Relaxed structures from a DFT study of interstitial O near the interface of amorphous ZrO2 on amorphous SiO2

They can include metastable forms and reference structures, such as a clean host or a free molecule. Learned potentials proposed many of the starting structures, and made any amorphous part.

A periodic cell (O151Si35Zr40, charge -2), relaxed in r2SCAN:
226
Lattice="11 0 0 0 11 0 0 0 24.5741" pbc="T T T"
O 7.036 3.663 0.111
Si 7.993 2.336 0.216
Zr 8.086 7.361 0.171
Zr 3.309 10.82 0.177
O 1.274 3.264 0.521
O 0.757 8.77 0.54
O 7.015 1.229 0.937
Zr 4.341 7.66 0.872
O 9.335 2.761 1.047
O 1.626 0.342 1.216
Zr 10.619 4.623 1.199
O 6.277 8.006 1.261
O 8.739 5.744 1.36
Zr 10.808 10.432 1.402
O 9.016 8.702 1.505
Zr 7.278 10.079 1.552
O 3.982 0.925 1.816
O 3.412 9.3 1.881
O 9.02 0.166 2.075
Zr 2.238 2.172 2.107
O 0.56 5.971 2.332
O 3.405 6.738 2.411
O 4.143 3.385 2.469
Zr 5.676 1.993 2.662
O 0.206 1.498 2.947
O 7.407 3.014 2.946
O 5.847 10.849 2.937
O 0.238 9.193 3.04
Zr 7.831 5.043 3.113
Zr 9.276 1.939 3.2
O 9.799 4.154 3.229
Zr 1.673 7.697 3.268
O 1.547 3.595 3.384
O 7.577 9.252 3.444
O 5.91 5.538 3.482
Zr 3.74 10.498 3.506
Zr 3.954 5.112 3.635
Zr 9.38 8.381 3.636
O 2.611 1.109 3.951
O 8.358 6.678 4.154
Zr 0.303 5.09 4.409
O 8.279 0.674 4.529
O 2.798 8.833 4.495
O 5.491 1.763 4.635
O 2.19 6.035 4.577
O 10.998 7.201 4.608
Zr 1.158 2.108 5.042
Zr 6.717 10.261 4.978
O 4.718 10.314 5.228
O 10 2.46 5.259
O 3.904 3.94 5.32
O 7.495 4.477 5.37
O 4.452 6.406 5.502
O 6.175 8.3 5.507
O 0.322 0.277 5.63
O 9.375 9.142 5.551
O 1.289 3.982 5.833
Zr 6.523 6.314 5.763
O 10.081 5.316 6.107
Zr 4.21 8.483 6.224
Zr 9.291 0.406 6.306
Zr 4.543 2.249 6.332
Zr 8.861 3.692 6.562
Zr 2.826 5.298 6.592
Zr 10.057 7.377 6.583
O 2.464 1.698 6.653
O 8.067 7.026 6.941
O 7.404 10.727 6.853
O 0.789 8.356 7.246
O 3.063 9.921 7.159
Zr 1.181 10.358 7.163
O 8.537 1.887 7.475
O 4.998 0.687 7.574
O 5.986 2.992 7.597
O 3.301 7.097 7.599
O 1.24 5.619 7.892
O 5.887 6.008 7.859
O 3.458 3.836 7.97
O 5.142 8.931 8.026
O 10.278 10.585 7.978
O 0.133 3.023 8.112
O 8.7 4.487 8.405
Zr 6.83 1.079 8.489
Zr 1.979 2.413 8.635
O 9.976 6.881 8.634
O 1.749 0.379 8.897
Zr 7.817 6.371 8.878
Zr 1.701 7.388 8.96
Zr 3.904 10.599 9.008
Zr 10.682 4.716 9.123
Zr 5.169 3.928 9.307
Zr 4.854 7.531 9.399
O 3.127 8.771 9.617
O 3.812 1.831 9.663
O 6.939 7.938 9.746
O 8.269 10.996 9.686
O 5.807 10.832 9.838
O 0.447 8.728 10.029
Zr 10.223 10.43 10.005
O 6.535 2.647 10.128
O 3.351 6.225 10.123
O 6.444 5.228 10.163
O 0.794 6.013 10.346
O 1.406 3.5 10.422
O 9.773 3.527 10.724
O 8.991 5.89 10.654
Zr 7.155 9.689 10.883
Zr 10.328 7.338 11.095
O 9.15 9.02 11.086
O 10.909 0.79 11.227
O 3.996 3.904 11.252
Zr 7.845 4.037 11.25
O 5.066 8.561 11.338
O 3.75 10.827 11.48
Zr 2.426 5.261 11.648
Zr 4.068 1.887 11.701
Zr 0.142 2.623 11.84
Si 4.14 9.491 12.302
O 7.378 10.898 12.435
O 0.912 7.009 12.476
O 2.236 1.897 12.616
O 8.064 2.495 12.558
O 7.526 5.36 12.741
O 5.567 1.769 12.96
O 0.804 4.316 13.028
Si 7.127 1.319 13.147
O 2.799 8.94 13.055
O 7.233 8.027 13.185
O 3.385 5.984 13.298
O 9.612 7.122 13.256
Si 8.034 6.639 13.529
O 5.162 9.771 13.573
Si 0.184 7.056 13.906
O 0.175 2.241 14.03
Si 1.598 1.453 14.059
O 1.338 10.875 14.136
Si 6.166 8.697 14.245
Si 1.94 9.396 14.351
O 9.424 4.063 14.572
Si 0.087 4.171 14.566
Si 4.255 6.133 14.628
O 0.67 8.424 14.625
O 7.433 1.075 14.743
O 5.286 7.404 14.683
O 5.026 4.707 14.865
O 0.264 5.829 14.897
O 7.947 6.24 15.1
O 2.664 1.933 15.153
O 7.09 9.477 15.347
Si 8.412 4.763 15.627
O 2.901 9.428 15.652
Si 7.653 10.94 15.845
O 3.411 6.348 16.027
O 0.621 3.728 16.055
O 7.124 3.877 16.1
Si 5.506 3.931 16.206
O 4.855 2.45 16.401
O 9.201 10.964 16.386
Si 3.331 1.955 16.623
O 9.303 5.049 16.934
Si 3.299 9.923 17.125
O 6.866 0.294 17.217
O 0.304 1.352 17.169
O 3.129 0.509 17.288
Si 0.845 2.89 17.392
O 4.854 9.725 17.419
O 4.898 4.739 17.494
Si 4.101 6.156 17.481
O 2.458 2.913 17.599
Si 9.925 0.652 17.668
O 5.258 7.239 17.777
O 2.467 9.069 18.208
Si 6.114 10.294 18.215
O 9.081 1.848 18.417
Si 8.988 5.643 18.378
O 7.646 6.49 18.376
O 2.995 6.448 18.632
O 6.977 8.986 18.643
O 0.133 3.401 18.773
O 10.222 6.578 18.808
Si 6.469 7.458 18.808
O 10.208 10.545 18.822
O 8.746 4.369 19.334
Si 2.62 7.89 19.307
Si 9.656 3.042 19.371
O 5.816 0.118 19.576
O 1.215 7.748 20.035
Si 10.697 7.27 20.176
O 6.024 7.123 20.334
Si 9.757 10.189 20.343
O 3.738 8.352 20.402
O 9.813 8.585 20.515
O 8.243 10.67 20.609
Si 6.823 0.403 20.81
O 9.584 2.631 20.946
O 7.054 1.987 20.977
O 10.532 6.161 21.345
Si 4.787 7.504 21.318
O 10.738 10.935 21.392
Si 8.226 2.707 21.844
O 3.971 6.207 21.829
O 7.742 4.205 22.204
O 6.132 10.852 22.155
O 5.412 8.376 22.547
Si 0.332 0.356 22.836
O 0.919 1.887 22.778
O 1.074 7.494 22.848
O 2.572 4.118 22.916
O 5.182 4.197 22.938
Si 10.714 6.564 22.911
Si 3.859 5.132 23.058
O 1.623 10.294 23.086
Si 6.123 9.673 23.243
O 8.406 1.926 23.258
Si 6.685 4.593 23.387
O 9.479 7.462 23.374
Si 1.97 2.792 23.654
Si 1.556 8.726 23.742
O 6.816 6.132 23.759
O 10.835 5.313 23.917
O 3.154 8.694 24.02
O 7.531 9.36 23.966
O 10.378 0.074 24.079
O 3.148 1.763 24.083
O 3.885 5.976 24.425
O 5.266 10.179 24.536

A periodic cell (O151Si35Zr40, net moment 2 μB), relaxed in r2SCAN:
226
Lattice="11 0 0 0 11 0 0 0 24.5741" pbc="T T T"
Zr 8.104 7.382 0.105
Si 8.002 2.322 0.239
O 7.055 3.675 0.195
Zr 3.294 10.777 0.181
O 1.288 3.235 0.512
O 0.757 8.699 0.492
Zr 4.367 7.62 0.874
O 7.027 1.204 0.96
O 9.35 2.749 1.065
Zr 10.688 4.608 1.137
O 8.816 5.718 1.225
O 1.607 0.297 1.253
O 6.297 8.008 1.292
Zr 10.798 10.349 1.313
O 9.022 8.685 1.495
Zr 7.274 10.045 1.561
O 3.974 0.875 1.829
O 3.361 9.227 1.905
O 9.068 0.137 2.075
Zr 2.254 2.151 2.1
O 0.603 5.966 2.306
O 3.436 6.686 2.43
O 4.183 3.322 2.473
Zr 5.687 1.931 2.673
Zr 7.847 4.947 2.848
O 7.422 2.955 2.949
O 5.823 10.801 2.937
O 0.261 1.593 3.001
O 0.259 9.169 3.009
Zr 9.31 1.915 3.191
O 9.802 4.17 3.189
Zr 1.687 7.66 3.21
O 5.93 5.48 3.34
O 1.653 3.645 3.372
O 7.594 9.269 3.477
Zr 3.712 10.466 3.495
Zr 3.936 5.035 3.629
Zr 9.409 8.394 3.611
O 8.283 6.65 3.936
O 2.647 1.109 3.979
Zr 0.305 5.088 4.372
O 8.3 0.653 4.522
O 2.795 8.774 4.519
O 2.209 6.027 4.599
O 10.973 7.179 4.563
O 5.556 1.676 4.678
Zr 1.154 2.1 5.026
Zr 6.686 10.326 4.974
O 4.663 10.29 5.233
O 9.978 2.463 5.269
O 3.853 3.855 5.33
O 7.439 4.451 5.326
Zr 6.657 6.38 5.306
O 4.6 6.297 5.473
O 6.163 8.354 5.54
O 0.315 0.26 5.581
O 9.354 9.065 5.567
O 1.235 3.962 5.832
O 10.05 5.33 6.044
Zr 4.176 8.392 6.123
Zr 9.299 0.456 6.307
Zr 4.504 2.168 6.322
Zr 8.815 3.746 6.522
Zr 2.769 5.226 6.586
Zr 10.049 7.377 6.576
O 2.411 1.613 6.694
O 7.965 6.843 6.862
O 7.399 10.758 6.858
Zr 1.25 10.373 7.107
O 0.779 8.37 7.215
O 3.12 9.789 7.247
O 8.507 1.933 7.454
O 3.233 7.045 7.466
O 4.979 0.615 7.599
O 5.88 2.943 7.628
O 1.161 5.624 7.87
O 10.346 10.619 7.922
O 3.357 3.796 8.019
O 5.101 8.766 8.125
O 0.128 2.993 8.161
O 5.692 5.82 8.329
O 8.69 4.505 8.416
Zr 6.828 1.097 8.473
O 9.885 7.008 8.623
Zr 1.935 2.366 8.722
O 1.792 0.304 8.912
Zr 7.85 6.406 8.857
Zr 1.713 7.37 8.896
Zr 3.911 10.628 9.074
Zr 10.665 4.654 9.184
Zr 5.056 3.931 9.347
O 3.254 8.699 9.617
O 8.309 0.025 9.653
O 3.815 1.812 9.707
Zr 4.898 7.426 9.718
O 6.965 8.021 9.67
Zr 10.284 10.433 9.933
O 5.832 10.85 9.854
O 0.513 8.719 10.01
O 6.559 2.78 10.131
O 3.307 6.18 10.151
O 6.295 5.436 10.268
O 0.769 6.036 10.307
O 1.352 3.536 10.474
O 8.976 5.913 10.622
O 9.742 3.551 10.798
Zr 7.231 9.751 10.892
O 10.971 0.856 11.039
Zr 10.333 7.356 11.068
O 9.201 9.058 11.07
O 3.973 3.89 11.256
Zr 7.836 4.046 11.288
O 5.154 8.566 11.451
O 3.763 10.8 11.503
Zr 2.347 5.235 11.68
Zr 4.045 1.889 11.756
Zr 0.072 2.568 11.96
Si 4.187 9.504 12.375
O 7.398 10.97 12.421
O 0.89 6.956 12.48
O 2.201 1.938 12.577
O 8.055 2.551 12.616
O 7.477 5.45 12.696
O 5.563 1.801 12.98
O 2.885 8.823 13.07
Si 7.12 1.357 13.192
O 0.755 4.274 13.192
O 9.594 7.16 13.239
O 7.249 8.11 13.213
O 3.367 5.949 13.272
Si 8.008 6.697 13.529
O 5.178 9.844 13.643
O 0.068 1.867 13.893
Si 0.151 7.163 13.893
Si 1.606 1.437 14.036
O 1.719 10.864 14.174
Si 6.16 8.727 14.291
Si 2.065 9.331 14.379
O 0.652 8.548 14.53
O 9.416 4.17 14.562
Si 4.246 6.128 14.602
O 5.268 7.412 14.625
Si 0.04 4.426 14.676
O 7.405 1.077 14.771
O 5.034 4.717 14.835
O 0.244 6.022 14.993
O 2.592 2.151 15.082
O 7.903 6.273 15.089
O 7.066 9.483 15.414
Si 8.359 4.8 15.635
O 2.958 9.201 15.713
Si 7.628 10.956 15.892
O 0.552 3.732 16.034
O 3.393 6.335 15.989
O 7.098 3.88 16.084
Si 5.476 3.944 16.193
O 4.814 2.468 16.369
O 9.176 10.979 16.405
Si 3.275 1.998 16.539
O 9.265 5.066 16.929
O 3.033 0.495 17.04
Si 3.275 9.916 17.124
O 0.265 1.372 17.17
O 6.843 0.335 17.254
Si 0.806 2.901 17.391
O 4.879 4.768 17.474
Si 4.086 6.191 17.452
O 4.812 9.802 17.514
O 2.419 2.907 17.578
Si 9.898 0.663 17.688
O 5.244 7.283 17.721
O 7.61 6.509 18.348
O 2.429 9.153 18.261
Si 6.102 10.341 18.268
Si 8.95 5.661 18.378
O 9.064 1.855 18.457
O 2.98 6.507 18.594
O 6.958 9.016 18.66
O 0.103 3.439 18.762
O 10.187 6.599 18.782
Si 6.44 7.487 18.779
O 10.177 10.537 18.82
O 8.715 4.388 19.339
Si 2.593 7.929 19.309
Si 9.638 3.069 19.386
O 5.824 0.158 19.633
O 1.183 7.761 20.019
Si 10.67 7.277 20.152
O 5.985 7.125 20.297
Si 9.745 10.183 20.343
O 3.699 8.349 20.434
O 9.78 8.579 20.524
O 8.252 10.697 20.665
Si 6.834 0.439 20.859
O 7.063 2.025 21.02
O 9.593 2.676 20.971
O 10.529 6.142 21.305
Si 4.776 7.501 21.31
O 10.778 10.914 21.358
O 4.003 6.189 21.849
Si 8.242 2.737 21.875
O 6.134 10.893 22.207
O 7.77 4.229 22.282
O 5.428 8.381 22.53
Si 0.362 0.332 22.797
O 0.952 1.859 22.763
O 1.113 7.461 22.793
O 2.601 4.085 22.916
Si 10.756 6.53 22.86
O 5.2 4.167 22.99
Si 3.878 5.11 23.068
O 1.65 10.266 23.088
Si 6.114 9.677 23.245
O 8.41 1.936 23.285
Si 6.689 4.589 23.446
O 9.523 7.423 23.354
Si 1.994 2.762 23.642
Si 1.585 8.68 23.703
O 6.777 6.133 23.825
O 10.91 5.282 23.868
O 10.39 0.047 24.03
O 3.172 8.658 24.026
O 7.53 9.358 23.966
O 3.149 1.729 24.126
O 3.878 5.949 24.443
O 5.258 10.142 24.564

A periodic cell (O151Si35Zr40, charge +2), relaxed in r2SCAN:
226
Lattice="11 0 0 0 11 0 0 0 24.5741" pbc="T T T"
Si 8.068 2.366 0.196
O 7.111 3.732 0.211
Zr 3.269 10.736 0.239
O 0.756 8.644 0.406
O 1.267 3.262 0.526
O 7.092 1.244 0.921
Zr 4.383 7.571 0.896
O 9.386 2.811 1.056
Zr 10.747 4.701 1.093
O 8.885 5.784 1.088
O 6.305 8.039 1.25
Zr 10.794 10.257 1.225
O 1.577 0.262 1.361
O 9.059 8.686 1.415
Zr 7.322 10.059 1.514
O 3.953 0.844 1.893
O 3.365 9.189 1.947
O 9.142 0.171 2.032
Zr 2.272 2.172 2.085
O 4.216 3.3 2.422
O 0.592 6.027 2.364
O 3.481 6.637 2.493
Zr 5.727 1.918 2.572
Zr 7.847 4.945 2.602
O 5.852 10.759 2.891
O 7.458 2.985 2.96
O 0.275 9.087 2.967
O 0.333 1.747 3.088
O 9.789 4.231 3.148
Zr 9.338 1.95 3.16
Zr 1.782 7.669 3.257
O 1.81 3.751 3.377
O 5.946 5.377 3.372
O 7.681 9.251 3.403
Zr 9.441 8.308 3.536
Zr 3.725 10.461 3.538
Zr 3.854 4.921 3.661
O 8.29 6.537 3.837
O 2.772 1.188 4.127
Zr 0.253 5.114 4.395
O 8.338 0.645 4.467
O 5.652 1.683 4.552
O 2.829 8.809 4.567
O 2.186 6.034 4.655
O 10.96 7.173 4.658
Zr 6.734 10.291 4.877
Zr 1.157 2.146 5.044
Zr 6.599 6.342 5.161
O 9.91 2.522 5.296
O 4.704 10.416 5.293
O 3.808 3.77 5.413
O 6.12 8.339 5.351
O 9.378 9.044 5.496
O 0.286 0.31 5.575
O 4.572 6.26 5.559
O 7.273 4.537 5.797
O 1.178 3.996 5.854
Zr 4.402 1.864 6.08
O 9.994 5.364 6.153
Zr 9.283 0.517 6.266
Zr 4.253 8.416 6.274
Zr 8.802 3.753 6.646
Zr 2.762 5.245 6.606
Zr 10.072 7.447 6.557
O 2.327 1.593 6.759
O 7.961 7.041 6.833
O 7.395 10.752 6.773
Zr 1.212 10.447 7.129
O 3.037 9.789 7.208
O 0.691 8.406 7.344
O 8.463 1.931 7.497
O 5.713 2.806 7.474
O 4.909 0.551 7.599
O 3.313 6.998 7.647
O 1.095 5.732 7.877
O 10.296 10.66 7.922
O 3.205 3.883 8.131
O 5.192 8.762 8.066
O 0.093 3.027 8.199
Zr 6.781 0.966 8.396
O 8.603 4.526 8.68
Zr 7.736 6.458 8.665
Zr 1.89 2.366 8.8
O 5.767 5.644 8.787
O 1.779 0.305 8.954
O 9.733 6.871 8.985
Zr 1.688 7.423 8.997
Zr 5.029 3.748 9.077
Zr 10.72 4.731 9.146
Zr 3.863 10.559 9.05
Zr 4.786 7.478 9.55
O 8.211 10.906 9.566
O 3.81 1.871 9.738
O 3.108 8.766 9.654
O 6.926 7.813 9.844
O 6.652 2.713 9.944
Zr 10.191 10.498 9.927
O 5.757 10.873 9.895
O 0.432 8.773 10.093
O 3.191 6.315 10.311
O 0.689 6.09 10.386
O 1.44 3.614 10.529
O 10.852 1.073 10.873
O 9.863 3.918 10.943
Zr 7.123 9.656 10.88
Zr 7.856 3.817 11.132
Zr 10.289 7.451 11.118
O 9.138 9.09 11.064
O 4.21 3.965 11.234
O 5.066 8.588 11.33
O 5.487 4.915 11.385
O 8.464 6.109 11.619
O 3.696 10.805 11.553
Zr 4.118 1.78 11.755
Zr 2.224 5.42 11.812
Zr 0.119 2.658 11.992
Si 4.156 9.465 12.346
O 6.308 4.543 12.395
O 7.482 10.893 12.36
O 8.245 2.429 12.476
O 2.288 2.025 12.573
O 0.857 6.994 12.555
O 5.71 1.768 12.873
O 7.17 8.104 12.926
Si 7.252 1.277 13.12
Si 8.161 6.821 13.065
O 2.906 8.76 13.087
O 0.798 4.319 13.285
O 3.344 5.963 13.373
O 9.633 7.522 13.377
O 5.214 9.813 13.555
O 0.148 1.833 13.854
Si 1.696 1.454 14.023
Si 0.16 7.286 13.994
O 1.886 10.883 14.095
Si 6.217 8.69 14.166
O 7.709 5.881 14.267
Si 2.167 9.354 14.411
O 5.356 7.388 14.566
O 0.744 8.624 14.632
O 7.562 1.039 14.686
O 9.499 4.107 14.685
Si 4.293 6.142 14.666
Si 0.09 4.486 14.769
O 4.998 4.694 14.88
O 0.204 6.094 15.039
O 2.647 2.147 15.106
O 7.217 9.411 15.219
Si 8.268 4.87 15.421
O 3.08 9.215 15.718
Si 7.739 10.875 15.787
O 7.131 3.88 16.001
O 0.627 3.811 16.121
O 3.557 6.428 16.098
Si 5.516 3.914 16.204
O 4.909 2.42 16.343
O 9.262 10.879 16.355
Si 3.377 1.961 16.544
O 8.808 5.798 16.619
O 3.209 0.458 17.049
O 6.842 0.233 17.074
O 0.352 1.336 17.061
Si 3.375 9.877 17.16
Si 0.913 2.845 17.391
O 4.941 4.696 17.513
Si 4.327 6.205 17.518
Si 10.019 0.574 17.616
O 2.518 2.851 17.588
O 4.885 9.623 17.602
O 5.66 7.11 17.673
Si 8.976 5.752 18.221
Si 6.206 10.292 18.203
O 2.467 9.174 18.284
O 9.152 1.712 18.411
O 10.371 6.449 18.622
O 7.136 9.032 18.622
O 8.788 4.246 18.744
O 3.316 6.629 18.7
O 0.214 3.308 18.775
O 10.338 10.465 18.75
Si 6.608 7.526 18.91
O 7.864 6.573 18.997
Si 9.681 3.014 19.233
Si 2.675 7.977 19.358
O 5.962 0.177 19.524
O 1.247 7.638 19.931
Si 10.729 7.183 20.014
O 5.9 7.339 20.346
Si 9.852 10.12 20.261
O 9.857 8.508 20.382
O 3.599 8.468 20.614
O 8.377 10.694 20.606
Si 6.943 0.417 20.781
O 9.555 2.846 20.849
O 7.11 2.006 20.987
O 10.559 6.093 21.216
O 10.876 10.844 21.309
Si 4.716 7.588 21.399
Si 8.25 2.798 21.808
O 4.015 6.214 21.899
O 6.197 10.845 22.095
O 7.728 4.268 22.239
Si 0.417 0.31 22.748
O 0.99 1.847 22.749
Si 10.794 6.547 22.75
O 1.14 7.498 22.674
O 5.399 8.394 22.656
O 2.613 4.066 22.928
O 5.197 4.157 23.028
Si 3.875 5.105 23.085
O 1.72 10.274 23.103
O 8.479 2.026 23.238
O 9.533 7.425 23.225
Si 6.104 9.74 23.235
Si 6.685 4.611 23.435
Si 1.626 8.66 23.645
Si 1.986 2.762 23.663
O 10.992 5.355 23.828
O 6.758 6.152 23.832
O 10.425 0.028 23.97
O 7.533 9.427 23.956
O 3.192 8.63 24.067
O 3.096 1.744 24.279
O 3.861 5.914 24.483
Zr 8.124 7.439 24.544
O 5.259 10.292 24.523

A periodic cell (O151Si35Zr40), relaxed in r2SCAN:
226
Lattice="11 0 0 0 11 0 0 0 24.5741" pbc="T T T"
O 7.038 3.69 0.115
Zr 8.05 7.403 0.068
Si 8.023 2.37 0.186
Zr 3.24 10.753 0.256
O 1.198 3.284 0.548
O 0.74 8.647 0.473
O 7.061 1.237 0.904
Zr 4.326 7.593 0.915
O 9.328 2.815 1.071
Zr 10.636 4.679 1.149
O 1.521 0.281 1.332
O 8.74 5.769 1.256
O 6.247 8.035 1.259
Zr 10.75 10.266 1.274
O 9.019 8.689 1.455
Zr 7.295 10.094 1.537
O 3.932 0.864 1.886
O 3.369 9.253 1.926
O 9.088 0.175 2.054
Zr 2.224 2.169 2.111
O 4.16 3.328 2.433
O 0.526 6.004 2.376
O 3.402 6.693 2.49
Zr 5.669 1.941 2.647
Zr 7.804 4.972 2.884
O 5.856 10.817 2.921
O 7.398 2.976 2.963
O 0.206 9.115 3.02
O 0.251 1.736 3.085
Zr 9.285 1.951 3.201
O 9.764 4.202 3.222
Zr 1.686 7.678 3.306
O 1.741 3.731 3.399
O 7.62 9.242 3.415
O 5.885 5.424 3.464
Zr 3.832 4.981 3.64
Zr 9.379 8.309 3.609
Zr 3.702 10.486 3.551
O 2.614 1.127 4.022
O 8.244 6.59 4.044
Zr 0.256 5.097 4.431
O 8.304 0.643 4.502
O 5.458 1.718 4.62
O 2.744 8.839 4.557
O 2.159 6.051 4.657
O 10.918 7.161 4.677
Zr 6.733 10.242 4.943
Zr 1.128 2.124 5.064
O 4.726 10.262 5.234
O 9.902 2.515 5.351
O 3.827 3.895 5.372
Zr 6.567 6.289 5.422
O 7.433 4.401 5.502
O 6.219 8.284 5.488
O 0.256 0.298 5.602
O 4.532 6.327 5.576
O 9.278 8.99 5.562
O 1.209 3.986 5.865
O 10.041 5.33 6.205
Zr 9.246 0.524 6.317
Zr 4.467 2.166 6.309
Zr 4.244 8.433 6.251
Zr 2.765 5.27 6.632
Zr 9.974 7.368 6.635
O 2.387 1.656 6.718
Zr 8.809 3.755 6.704
O 7.378 10.772 6.815
O 7.947 6.793 7.02
Zr 1.137 10.312 7.098
O 3.013 9.828 7.184
O 0.674 8.303 7.305
O 8.467 1.936 7.543
O 4.926 0.604 7.553
O 5.838 2.945 7.605
O 3.247 7.068 7.583
O 10.213 10.543 7.89
O 1.176 5.628 7.954
O 5.143 8.841 8.032
O 3.322 3.818 8.05
O 0.064 3.006 8.173
O 5.73 5.782 8.42
Zr 6.74 1.042 8.454
Zr 1.892 2.321 8.726
O 8.617 4.413 8.8
O 1.628 0.27 8.876
O 9.82 6.809 8.943
Zr 7.778 6.365 8.976
Zr 1.713 7.393 8.982
Zr 3.848 10.568 9.013
Zr 10.774 4.669 9.235
Zr 5.028 3.994 9.273
Zr 4.841 7.526 9.501
O 8.242 0.032 9.637
O 3.707 1.713 9.662
O 3.126 8.747 9.662
O 6.955 7.951 9.757
O 5.763 10.82 9.842
Zr 10.231 10.524 9.909
O 0.484 8.795 10.019
O 6.467 2.616 10.061
O 3.337 6.204 10.147
O 1.367 3.57 10.44
O 0.8 6.085 10.432
O 6.349 5.272 10.589
O 10.848 1.058 10.937
Zr 7.188 9.713 10.876
O 9.881 3.916 11.038
Zr 7.848 3.736 11.077
O 9.216 9.146 11.069
O 3.968 3.853 11.16
Zr 10.444 7.505 11.176
O 5.103 8.57 11.333
O 8.68 6.32 11.499
O 3.733 10.804 11.536
Zr 4.124 1.851 11.681
Zr 2.454 5.243 11.679
Zr 0.141 2.651 12.022
O 6.522 4.948 12.015
Si 4.194 9.476 12.325
O 7.418 10.909 12.409
O 2.284 1.976 12.55
O 8.161 2.437 12.554
O 0.919 7.049 12.587
O 5.633 1.781 12.944
O 7.238 8.119 12.891
Si 8.252 6.849 12.991
O 2.945 8.773 13.087
Si 7.17 1.292 13.173
O 0.906 4.301 13.287
O 3.457 5.964 13.253
O 9.686 7.569 13.445
O 5.239 9.786 13.565
O 0.186 1.828 13.895
Si 1.735 1.437 14.014
Si 0.221 7.294 14.017
Si 6.271 8.673 14.125
O 7.814 5.839 14.154
O 1.918 10.872 14.167
Si 2.23 9.338 14.426
O 5.457 7.344 14.535
Si 4.38 6.111 14.555
O 7.498 1.026 14.741
O 9.591 4.085 14.69
O 0.823 8.603 14.713
Si 0.183 4.477 14.753
O 5.076 4.655 14.78
O 0.268 6.08 15.044
O 2.692 2.152 15.089
O 7.248 9.378 15.22
Si 8.339 4.87 15.354
O 3.18 9.193 15.717
Si 7.723 10.845 15.804
O 7.192 3.889 15.948
O 3.604 6.388 15.976
O 0.699 3.812 16.129
Si 5.573 3.902 16.126
O 4.961 2.413 16.315
O 9.251 10.88 16.373
Si 3.427 1.952 16.516
O 8.827 5.818 16.573
O 3.263 0.446 17.025
O 6.822 0.151 17.106
O 0.373 1.326 17.06
Si 3.376 9.863 17.166
Si 0.96 2.829 17.383
O 4.975 4.698 17.422
Si 4.338 6.199 17.414
Si 10.036 0.572 17.614
O 2.566 2.814 17.587
O 5.659 7.11 17.631
O 4.837 9.587 17.742
Si 8.984 5.751 18.175
O 2.39 9.16 18.235
Si 6.191 10.25 18.264
O 9.179 1.707 18.42
O 10.357 6.46 18.63
O 3.291 6.622 18.572
O 8.834 4.236 18.679
O 7.106 8.987 18.703
O 0.258 3.29 18.772
O 10.363 10.466 18.753
Si 6.577 7.468 18.908
O 7.842 6.524 18.959
Si 9.716 3.019 19.219
Si 2.657 7.947 19.286
O 5.971 0.176 19.56
O 1.272 7.552 19.936
Si 10.732 7.166 20.035
O 5.853 7.206 20.326
Si 9.874 10.129 20.265
O 9.901 8.519 20.389
O 3.613 8.456 20.509
O 8.392 10.684 20.594
Si 6.97 0.422 20.799
O 9.573 2.884 20.836
O 7.148 2.01 20.969
O 10.505 6.105 21.25
O 10.872 10.868 21.321
Si 4.679 7.576 21.365
Si 8.269 2.819 21.802
O 3.909 6.259 21.911
O 6.246 10.873 22.127
O 7.703 4.282 22.189
O 5.375 8.429 22.574
O 1.041 7.514 22.723
Si 0.374 0.311 22.788
O 0.933 1.852 22.791
Si 10.69 6.563 22.798
O 5.15 4.198 22.939
O 2.553 4.088 22.953
Si 3.823 5.126 23.087
O 1.674 10.272 23.13
O 8.506 2.05 23.228
Si 6.088 9.736 23.233
O 9.431 7.437 23.266
Si 6.644 4.612 23.384
Si 1.927 2.784 23.701
Si 1.574 8.662 23.689
O 6.733 6.15 23.791
O 10.854 5.363 23.875
O 7.488 9.396 23.988
O 10.367 10.993 23.986
O 3.151 8.617 24.059
O 3.052 1.773 24.291
O 3.851 5.911 24.495
O 5.209 10.29 24.488
